nitrogen substituting for oxygen in amorphous indium gallium oxide with In:Ga = 2:1, on O site, pre-defect bond distances to Ga/In/In = 1.83/2.11/2.19 Å; DD-PBE0 (remark: a learned potential made the glass; not checked against measurements, and a related check on crystals missed; a single hole may be bound too weakly; one site in one model); donor ionization energy (+1/0) 1.27 eV; (0/-1) charge transition level below the CBM 0.68 eV; (+1/0) charge transition level above the VBM 2.03 eV; acceptor ionization energy (0/-1) 2.62 eV
zero-bias junction of FE HfO2(111) (Pca2_1) with N-terminated MoN(0001) on both sides, 6 cation planes thick, NiAs-type MoN strained to fit the film, abrupt single-domain model, polarization counted from cubic fluorite, at the interface that the polarization points toward; r²SCAN+rVV10 (remark: not checked against measurements; the electrode is strained by up to 5.9%; an electrode reconstructed); areal density of O(film)–N(electrode) contacts 4.5 per nm²; shortest O(film)–N(electrode) distance 1.35 angstrom; mean contact distance d(O_film–N_electrode) 1.36 angstrom; areal density of Hf(film)–N(electrode) contacts 15.6 per nm²; shortest Hf(film)–N(electrode) distance 2.26 angstrom; mean contact distance d(Hf_film–N_electrode) 2.52 angstrom